r²SCAN predicts that CsRbAsBr5 (Imm2) has an avg. distance from Rb to its 10 NNs of 3.778 angstrom.